Compound; Symmetry; Theory; V/N [A^3/atom]
Au2Ca3Sr4; C2/m; DFT (r2SCAN); 40
CsRbTlF3; P21/m; DFT (r2SCAN); 25
Y3RuRh; P21/c; DFT (r2SCAN); 23
CaNi3AgB; P6/mmm; DFT (r2SCAN); 14
YHo2K3O6; C2/m; DFT (r2SCAN); 16
NpYAs2; P4/mmm; DFT (r2SCAN); 26
Fe13Pr6Ge; I4/mcm; DFT (r2SCAN); 19
CrZnMg30O32; P4/mmm; r2SCAN+U; 9